| Formula | Symmetry | Case | Functional | Remark | Result |
|---|---|---|---|---|---|
| W(110) with 3.5×10¹⁴ I/cm² on its terrace | - | etch step *WI + *I → WI2(g) (the W is an adatom, and takes I from the terrace), 1.13 nm² surface cell | RPBE//r²SCAN+rVV10 | not checked against measurements; the open-shell product is less sure | desorption energy of the gaseous reaction product 5.56 eV; desorption energy of the gaseous product relative to its most stable adsorbed state found 5.73 eV |
| an extra La atom in amorphous InGaZnO4 | - | charge +3, mean over cells | HSE06 on r²SCAN geometries | not checked against measurements; a learned potential made the glass; a lower path may be missing | ΔE‡ for 10 Å migration from the lowest-energy site 3.79 eV |
| bare α-MoO3(010) | - | ligand transfer O* + BBr3 → O-BBr2* + Br*, which hands Br to a top Mo atom (originally bonded to 6 O), 1.29 nm² cell | r²SCAN+rVV10 | its electronic state is in doubt; the slab may be too thin | zero-point correction to the activation barrier from the adsorbed state -0.01 eV; zero-point correction to the adsorption energy before reaction 0.02 eV |
| a-SiO2 slab with 4.1 surface OH per nm² | - | reaction O-H* + HfCp2Cl2 → O-Hf(C5H5)Cl2* + CpH (HfCp2Cl2 = dichlorobis(cyclopentadienyl)hafnium) at a full inhibitor layer of bis(dimethylamino)dimethylsilane (bound by SiMe2(NMe2)2 + H* → SiC4H12N* + C2H7N; 2.1 per nm²), 1.45 nm² supercell | optB88-vdW//r²SCAN+rVV10 | not checked against measurements; one patch of a glass that a learned potential made; the slab has a lower form | apparent barrier (transition state vs. separated reactants) 1.28 eV; Ea from the adsorbed state 2.44 eV; ΔE‡ shift of the TS level by the inhibitor (inhibited − uninhibited, best site on each) 1.37 eV; reaction energy to the adsorbed products, relative to the separated reactants 0.71 eV; reaction energy from the separated reactants to the separated products 0.23 eV |
| ThCr2Si2-type LaIr2Si2 | - | r2SCAN-relaxed structure | HSE06 | - | ρ₀λ product along a (constant mean free path approximation) 27.2 ×10⁻¹⁶ Ω m²; (ρ₀λ)_c, constant mean free path 11.5 ×10⁻¹⁶ Ω m²; resistivity times electron mean free path (same λ for all states, from the directional mean of the conductivity) 18.7 ×10⁻¹⁶ Ω m² |
| Si | - | germanium–iron defect pair (Ge_Si–Fe_i), charge +1, spin 3/2, about Cs symmetry, nucleus: Si with 3 Si at 2.35 Å and 1 Ge at 2.39 Å, 4.62 Å from the atom with the most spin | HSE06 | the isotropic part lacks core polarization | ²⁹Si principal hyperfine coupling constant (smallest in magnitude) -2.45 MHz; intermediate-magnitude principal value of the ²⁹Si hyperfine tensor -2.54 MHz; largest-magnitude principal value of the ²⁹Si hyperfine tensor -3.74 MHz |
| N at the Σ5 (210)[001] symmetric tilt grain boundary in fcc Cu | - | most stable site, one solute atom per 0.86 nm² | r²SCAN | - | minimum N-Cu distance from the solute 1.94 Å; Bader partial charge of the N impurity atom -1.24 e; atomic volume of the N solute (Voronoi) 7.9 Å^3 |
| amorphous InGaZnO4 cooled from the melt at 3 K/ps | - | O atom (bonded to 1 In, 1 Ga and 2 Zn at 1.84 to 2.20 Å), defect-free, melt-quenched sample 5 | r²SCAN with semicore states | such values missed their lab check; a learned potential made the glass | oxygen-17 quadrupolar coupling C_Q -2.16 MHz |
| the gas-phase dissociative electron attachment e⁻ + GeF2Br → GeFBr + F⁻ | - | - | r²SCAN-D4//ωB97X-D3(BJ) | not checked against measurements | thermodynamic threshold energy at 0 K 0.01 eV |
| fragmentation of adsorbed Ru(C2H4)Cl3 into RuCl3 and C2H4 adspecies on Al-terminated RuAl(100) | - | - | harmonic transition-state theory on optB88-vdW//rev-vdW-DF2 | the same calculation in rev-vdW-DF2 missed its lab check on barriers; the program warned about an electronic state | 200 °C forward rate constant, log10(k/s⁻¹) 0.0; 300 °C forward rate constant, log10(k/s⁻¹) 2.5; 400 °C forward rate constant, log10(k/s⁻¹) 4.3 |
| *CH3CH2CH2C → *CH3CH2CHC + *H on the Ni/Si-terminated NiSi(111) facet | - | - | rev-vdW-DF2 | not checked against measurements | reaction energy at infinite separation of the adsorbed species -0.32 eV |
| Si2ON2 | Cmc21 | Mg on Si's site | r²SCAN | this charge state isn't settled | QTAIM charge of the Mg atom with the defect in the +4 charge state 1.75 e; QTAIM charge of the Mg atom with the defect in the +2 charge state 1.75 e; QTAIM charge of the Mg atom with the defect in the 0 charge state 1.72 e; QTAIM charge of the Mg atom with the defect in the -2 charge state 1.72 e |
| BPSG with an atomic ratio B:P:Si = 3:2:14 (modeled as Si28B6P4O75) | - | one Xe atom, single-cell bottleneck, center-to-nearest-atom distance 1.57 Å in the pristine glass, closest approach 2.83 Å between Xe and O | PBE0-D3(BJ) on r²SCAN+rVV10 geometries | not checked against measurements; the glass is a bond-switching model; a lower path may be missing | percolation barrier for permeation through the glass, measured from the free gas 2.46 eV; diffusion activation energy ED (maximum along the most favourable pathway through the glass, measured from the most stable site) 2.49 eV |
| hafnon (HfSiO4) | - | hafnium-site tin (Sn_Hf) | r²SCAN | - | QTAIM charge of the Sn atom with the defect in the 0 charge state 2.70 e; QTAIM charge of the Sn atom with the defect in the -2 charge state 1.60 e |
| single gas-phase pair of neutral Br and La atoms | - | lowest electronic state found, unrestricted calculation | scalar-relativistic PBE0 | unlike r2SCAN's | excess of α over β electrons at an interatomic distance of 0.45 Å 0.00; excess of α over β electrons at an interatomic distance of 1.3 Å 2; excess of α over β electrons at an interatomic distance of 1.8 Å 0.00; excess of α over β electrons at an interatomic distance of 2 Å 0.00; excess of α over β electrons at an interatomic distance of 2.2 Å 0.00 |
| H2(ads) → 2 H(ads) on Ru(0001) covered with 5.9 C2H5 nm⁻² | - | surface cell area 1.02 nm² | r²SCAN+rVV10//rev-vdW-DF2 | not checked against measurements; a stray imaginary mode, so a lower structure may lie near; an adsorbed state may be short-lived | reaction energy at infinite separation of the adsorbed species -1.34 eV |